Computed values

1. gas-phase reaction Cu(OMe) → Cu + OMe: PBE0-D3(BJ) d(Cu-O) to the leaving ligand in the reactant 1.766 Å, total Wiberg-Mayer bond order to the leaving ligand 0.69, relaxed force constant of the breaking bond 297 N/m, net charge on the dissociating ligand in the undissociated reactant from Bader analysis -0.56 e, electronic dissociation energy to frozen fragments 233 kJ/mol